Simulation summary

With r2SCANh, we obtain for Zn14TlLiS16 (P3m1) a formation energy of -0.98 eV atom⁻¹.

With r2SCAN+rVV10, we obtain for SrTaO2N (Cmcm) a formation energy of -2.65 eV atom⁻¹.

With r2SCAN+U, we obtain for Ca10V6O25 (P-6) a formation energy of -3.03 eV atom⁻¹.

Calculations on TiSrO3 (P6_3/mmc) with r2SCAN+U+rVV10 yield a formation energy of -3.43 eV atom⁻¹. Measurements on TiSrO3 (Pm-3m) find a formation enthalpy of -398.9 kcal/mol.

Calculations on Rh2(SO4)3 (R-3) with r2SCAN+rVV10 yield a formation energy of -1.24 eV atom⁻¹.

With r2SCAN+U, we obtain for Ti23CrO48 (P1) a formation energy of -3.24 eV atom⁻¹.

With DFT (r2SCAN), we obtain for In2Sc7B10Sb (P3m1) a formation energy of -0.75 eV atom⁻¹.

Calculations on PtIrKSi2 (I-4m2) with DFT (r2SCAN) yield a formation energy of -0.56 eV atom⁻¹.

With DFT (PBEsol), we obtain for ZrGe7O16 (C2) a formation energy of -1.84 eV atom⁻¹.

Calculations on AlNiAc (P4/nmm) with DFT (r2SCAN) yield a formation energy of -0.41 eV atom⁻¹.

Calculations on Fe3Pd (P4/nmm) with DFT (r2SCAN) yield a formation energy of -0.07 eV atom⁻¹.

Calculations on VSi3 (Cmcm) with DFT (r2SCAN) yield a formation energy of 0.14 eV atom⁻¹.

Calculations on YSiO (Cmcm) with DFT (PBEsol) yield a formation energy of -2.08 eV atom⁻¹.

With r2SCAN+D4, we obtain for Al2GaSe3 (C2/c) a formation energy of -0.79 eV atom⁻¹.

With DFT (r2SCAN), we obtain for YMn4Al8 (I4/mmm) a formation energy of -0.37 eV atom⁻¹.

With DFT (r2SCAN), we obtain for Co4FeGe (Cmme) a formation energy of -0.05 eV atom⁻¹.

With r2SCAN+U, we obtain for CoLiP2O7 (P2_1/c) a formation energy of -2.18 eV atom⁻¹.

With DFT (r2SCAN), we obtain for MoNb3BS4 (I4/mcm) a formation energy of -0.97 eV atom⁻¹.

Calculations on half-Heusler MgLiSb with r2SCAN+rVV10 yield a formation energy of -0.68 eV atom⁻¹.

Calculations on YNi2Zn3 (P6/mmm) with DFT (PBEsol) yield a formation energy of -0.41 eV atom⁻¹.

Calculations on ZnB2O4 (Pc) with r2SCAN+rVV10 yield a formation energy of -2.35 eV atom⁻¹.

Calculations on Chevrel-phase Mo3MgSe4 (P-1) with DFT (r2SCAN) yield a formation energy of -0.79 eV atom⁻¹.

With DFT (r2SCAN), we obtain for Nb2RbO4 (Pmmn) a formation energy of -2.58 eV atom⁻¹.

With rev-vdW-DF2, we obtain for WCu2Te4 (P-42_1c) a formation energy of 0.04 eV atom⁻¹.

Calculations on Ta2ScN (I4/mmm) with DFT (r2SCAN) yield a formation energy of -1.02 eV atom⁻¹.

Calculations on CaSiP2 (I-42d) with DFT (r2SCAN) yield a formation energy of -0.80 eV atom⁻¹.

Calculations on Al4Sc2Be2O11 (C2/c) with DFT (r2SCAN) yield a formation energy of -3.32 eV atom⁻¹.

With DFT (r2SCAN), we obtain for Cu2BaGeSe2S2 (P3_121) a formation energy of -0.91 eV atom⁻¹.

With r2SCAN+rVV10, we obtain for ordered Ba0.5Ca0.5YF5 (Cc) a formation energy of -4.42 eV atom⁻¹.

Calculations on Sc4InSe6 (Cmcm) with DFT (r2SCAN) yield a formation energy of -1.68 eV atom⁻¹.

Calculations on VCrAl3SiO12 (P-1) with DFT (r2SCAN) yield a formation energy of -2.71 eV atom⁻¹.

With DFT (r2SCAN), we obtain for LaNbNi2Si2 (P-6m2) a formation energy of -0.73 eV atom⁻¹.